First-principles data

Calculations on YCuMnTe3 (Cmcm) with r2SCAN+rVV10 yield a mean electron effective mass of 0.56 electron masses.
Calculations on C28H14Cl2N4 (P-1, no. 2) with r2SCAN+rVV10 yield an electron density of states mass of 3.0 m_e, an effective density of conduction states at 300 K of 1.3e+20 per cm³, a distance to the next conduction band of 1.39 eV, a hole mass of 0.72 m_e, a hole density of states mass of 2.0 m_e and an effective density of valence states at 300 K of 7e+19 per cm³.
With DFT (r2SCAN), we obtain for TlBa2LaF8 (thallium barium lanthanum fluoride) (I-4m2, no. 119) an energy above hull of 32 meV/atom, a cohesive energy of 5.31 eV/atom, a density of 5.59 g/cm³ and a formation energy with spin-orbit coupling of -3.870 eV/atom.
With DFT (r2SCAN), we obtain for intermetallic LaCu3Zn2 (Cmmm, no. 65) an absorption of a small sphere in water (400 to 700 nm) of 26 μm²/μm³ and an absorption of a small sphere in water (700 to 1350 nm) of 3.1 μm²/μm³.
Calculations on Mg3PtAg2 (P-3m1) with DFT (r2SCAN) yield a mean interband ε2 from 800 to 2500 nm of 28.
With hybrid DFT (HSE06), we obtain for LiSrHg2F8 (lithium strontium mercury fluoride) (P-1, no. 2) a sizes of the largest moments within atomic spheres (Hg) of 0.16 μB and a sizes of the largest moments within atomic spheres (F) of 0.14 μB.
Calculations on BaFe2F7 (barium iron fluoride) (P21/c, no. 14) with hybrid DFT (HSE06) yield a calculated least direct gap of 3.71 eV.
Calculations on intermetallic LaAgAl3 (I4mm, no. 107) with DFT (r2SCAN) yield a formation energy of -0.5 eV per atom.